First-principles data

1. tetragonal Al$_4$FeMn in P4/mmm: r2SCAN, for its lowest face surface energy 1.47 J/m^2, work function Φ 4.35 eV